Calculated properties

Ca2La2Zn in Cmcm, #63
functional: r2SCAN
atomic volume: 34.0 Å^3/atom